First-principles data

r²SCAN+rVV10 predicts that an M-phase (P21/c) Hf0.5Zr0.5O2 (001) film with 6 layers of metal ions and vacuum on both sides (Hf and Zr in alternate planes, with 1 HCl taken up on each face per 27 Å² cell) (remark: not checked against measurements) has a surface energy γ (mean of both faces, relative to the crystal and free HCl at 0 K) of 0.59 J/m^2, an E_rel w.r.t. monoclinic P21/c bulk and HCl(g) at 0 K of 165.0 meV per cation, a parent-crystal ΔE vs. bulk monoclinic (P21/c) of 0.4 meV per cation and an integral adsorption energy per HCl, starting from the uncovered film (negative for exothermic uptake) of -2.208 eV. PBEsol on r²SCAN+rVV10 geometries gives an M-phase (P21/c) HfO2 (-101) film with 8 layers of metal ions and vacuum on both sides (with 1 HCl taken up on each face per 35 Å² cell) (remark: not checked against measurements) a surface energy γ (mean of both faces, relative to the crystal and free HCl at 0 K) of 0.48 J/m^2, an E_rel w.r.t. monoclinic P21/c bulk and HCl(g) at 0 K of 131.4 meV per cation and an integral adsorption energy per HCl, starting from the uncovered film (negative for exothermic uptake) of -2.187 eV.